Simulation summary

Crystal  Space group  System  Functional  Calculated widest DOS gap near the Fermi level EF [eV]  Calculated energy separation between the highest filled and lowest empty states [eV]
CdZnSeTe  P1  neutral Te vacancy (site 1 of 4), 32-atom cell  r2SCAN+D3(BJ)-ATM  1.199  1.199
Cd2HgSTe2  #119  -  DFT-HSE06  0.826  0.826